DFT results

1. tetragonal Y-Rh-Zn-Ga compound Y₂Rh₅ZnGa₂ [P4/mbm, #127]: r2SCAN meta-GGA resistivity–mean free path product along the worst axis 23.9 ×10⁻¹⁶ Ω m²
2. monoclinic Ti₂TeS₂ [P2₁/m, #11]: r2SCAN meta-GGA resistivity–mean free path product along the worst axis 797 ×10⁻¹⁶ Ω m²